DFT results

Ga5Al3TeSe7 (space group P3m1), -0.75% biaxial strain in the (0001) plane | HSE06+D3 | strain along the (0001) plane normal: 0.330 %
Mo3 Nb1 S1 Se7 (space group Pm) | r²SCAN+D3(BJ) | a: 5.763 Å | b lattice parameter: 3.326 Å | lattice parameter c: 12.82 Å | volumetric mass density: 6.525 g/cc | average nearest-neighbor distance: 2.505 Å | ∠(a, c) of the conventional cell: 90.05 degrees
Hf1 Pt1 Se8 Sn2 (space group P2/m) | DFT-LDA (remark: doubtful: it includes the strain energy of another functional's geometry) | formation energy from the elements: -0.5 eV per atom
As1 Au2 Ba2 Bi1 Pt2 Sb2 (space group Pm) | MACE-MPA-0 (machine-learned potential) | mean atomic volume: 26 Å³/atom
UFe2P2 (space group P4/nmm) | r²SCAN (remark: doubtful: the cell isn't fully relaxed) | N(E) within ~0.2 eV of EF: 1.253 states/eV per atom | DOS spin polarization near EF: 35.74 % | max. atomic spin moment ms: 1.970 μB
Au1 In4 Pd5 (space group P4/mmm) | r²SCAN | mean atomic volume: 17 Å³/atom
BeHg3STe3 (space group Pmm2) | GGA-PBEsol | formation energy from the elements: -0.2 eV per atom
Co1 Ga1 Ru1 Ta1 (space group P-43m) | HSE | calculated bandgap energy: 0.0 eV